First-principles data

HfPtSi (Imm2) by PET-OMAD-S (machine-learned potential) -> lowest optical phonon at the zone centre (negative if imaginary) 93.84 cm⁻¹
BeCd3STe3 (Cm) by r2SCAN -> lowest optical phonon at the zone centre (negative if imaginary) 45.65 cm⁻¹, mean electronic relative permittivity 7.111, long-wavelength refractive index (mean over directions) 2.667
Cd2O6SbY (R3) by r2SCAN -> lowest optical phonon at the zone centre (negative if imaginary) 89.41 cm⁻¹, mean electronic relative permittivity 4.175, long-wavelength refractive index (mean over directions) 2.043, birefringence (extraordinary less ordinary index) -0.054
BaMgS2 (Cmcm) by PBEsol -> lowest optical phonon at the zone centre (negative if imaginary) -48.14 cm⁻¹, mean electronic relative permittivity 4.964, long-wavelength refractive index (mean over directions) 2.228